Computed values

1. rutile cell of 8 TiO2 formula units with 1 Ti replaced with Al and 1 Li inserted interstitially, energetically preferred among sampled configurations, mechanically free, P1 structure: HSE06 on r2SCAN+rVV10 geometries (remark: not checked against measurements) calculated band gap 3.72 eV
2. zinc-blende Si0.5Ge0.5, tantalum dopant on a silicon site, ordered alloy, total magnetic moment 1 μB for q = 0 and 2 μB for q = -1: DD-r2SCAN (remark: such values missed their lab check) vertical emission energy if radiative (electron capture at charge 0) 0.50 eV, vertical photoionization energy (electron release from charge -1) 0.56 eV, vertical emission energy if radiative (hole capture at charge -1) 0.54 eV, vertical photoionization energy (hole release from charge 0) 0.60 eV